Within DFT-r2SCAN, the (001) Ca4IrZn surface (C2/c) (11.0 Å thick film) is found to have a density of states within about 0.2 eV of the Fermi level of 0.743 states/eV per atom.
the (100) BaLaS2F surface (P4/nmm) (8.3 Å thick film) was studied in HSEsol, where its ionization energy equals 5.6 eV.